Compound  System  Functional  Remark  Ground-state Bader charge of C [e]  Bader charge of C with the core hole (hole charge included) [e]  Adsorbate Bader electron gain in the core-hole state (overstates charge transfer)  max–min spread in initial-state C 1s chemical shifts among like atoms [eV]
α-cristobalite SiO2(101) surface with 4.9 NH2 groups per nm²  C atom (in C9H24HfN3; bonded to 3 H and C; one of 3 alike) of the adsorbed product of the step N-H* + Hf(NEtMe)4 → N-Hf(NEtMe)3* + HNEtMe, θ = 0.61 nm⁻²  r2SCAN on r2SCAN+rVV10 geometries  one of several forms of this termination; the surface is metastable, as it has a lower form; the product may have lower forms  -0.01  -1.14  0.06  0.14